Computed values

| crystal | symmetry | system | functional | calculated bandgap energy [eV] |
|---|---|---|---|---|
| TaCoNi2(100) surface | I-4m2 | 5.4 Å film | HSE06 | 0.00 |
| LiLaAg2P2 | - | thin (10-10)-oriented layer, about 15 Å thick (on the ordered crystal's own axes), with Cu for the outermost Ag | HSE06 | 0.56 |
| ullmannite-type IrSbSe(001) surface | - | 9.3 Å film | HSE12 | 0.92 |
| GeSiO4(010) surface | Cmmm | 12.3 Å film | PBEsol | 2.33 |